DFT results

## L12 FePd3 [Pm-3m], Sb substituting for Fe, 11.1% Sb
r²SCAN results
lattice constant a: 3.879 Å
mean distance from the doped site to its 12 nearest neighbours: 2.793 Å
change in volume per atom: 1.467 %